Computed values

otherwise H-covered GaN(0001), with one Al atom in the nearest like top site that isn't bonded to the site, reaction NH2* + H* → NH3(g) (recombinative desorption) at two neighbouring top atoms (Ga-NH2 and Ga-H), H on three top atoms in four, 1.05 nm² cell by r2SCAN+rVV10 (remark: the surface rearranged as it relaxed) → R(N-H) in the transition-state geometry, new bond 1.42 Å, d(Ga–H) at the TS (bond cleaved) 1.82 Å, d(Ga–N) at the TS (bond cleaved) 1.93 Å, ν_i(TS), lower bound 1207 cm⁻¹
hydroxylated α-cristobalite SiO2(101) with 4.9 single silanols per nm², reaction O-Hf(C5H5)(NMe2)2* + NH2 → O-Hf(C5H5)(NMe2)(NMeCH2)* + NH3 (hydrogen abstraction by a radical; following O-H* + HfCp(NMe2)3 → O-Hf(C5H5)(NMe2)2* + HNMe2; the grafted Hf is bonded to one O of the surface), 1.63 nm² cell by r2SCAN+rVV10 → R(N-H) in the transition-state geometry, new bond 1.48 Å, d(C–H) at the TS (bond cleaved) 1.21 Å, ν_i(TS), lower bound 538 cm⁻¹
bare Ru(0001) surface, reaction benzotriazole → C6H4N3* + H* (by N-H scission), 1.01 nm² cell by r2SCAN+rVV10 → d_TS(N–H) of the bond cleaved in the reaction 1.41 Å, lower bound on the imaginary frequency along the reaction coordinate at the transition state 1298 cm⁻¹
otherwise H-terminated Al0.25Ga0.75N(0001), reaction NH2* + H* → NH3(g) (recombinative desorption) at two neighbouring top atoms (Ga-NH2 and Ga-H), H on three top atoms in four, 1.04 nm² cell by r2SCAN+rVV10 (remark: one random arrangement of the alloy; the surface rearranged as it relaxed) → R(N-H) in the transition-state geometry, new bond 1.43 Å, d(Ga–H) at the TS (bond cleaved) 1.81 Å, d(Ga–N) at the TS (bond cleaved) 1.93 Å, ν_i(TS), lower bound 1192 cm⁻¹
bare W(110), reaction BuNH2 → C4H10N* + H* (by N-H scission; BuNH2 = butylamine), 1.13 nm² cell by r2SCAN+rVV10 → d_TS(N–H) of the bond cleaved in the reaction 1.44 Å, lower bound on the imaginary frequency along the reaction coordinate at the transition state 1349 cm⁻¹
NH2/H-terminated AlN(10-10) (one NH2 per surface Al, one H per surface N), reaction N-AlMe2* + NH2 → N-AlMe(CH2)* + NH3 (hydrogen abstraction by a radical; following N-H* + AlMe3 → N-AlMe2* + CH4; the grafted Al is bonded to one N and one NH2 of the surface), 0.93 nm² cell by r2SCAN+rVV10 → saddle-point distance R(N···H) of the bond formed in the reaction 1.40 Å, TS bond length of the scissile C-H bond 1.24 Å, lower bound on the magnitude of the unstable-mode frequency at the transition state 909 cm⁻¹
bare ZrN(100) surface, etch step *NH + HBr(g) → Br (on 1 Zr) + *NH-H (HBr splitting its H-Br bond; once the site has reacted with 1 HBr), 1.36 nm² cell by r2SCAN+rVV10 → interatomic N-H distance in the activated complex (bond made by the reaction) 1.74 Å, r(Br-H) at the TS, bond broken 1.55 Å, ω_imag at the TS, lower bound on its absolute value 163 cm⁻¹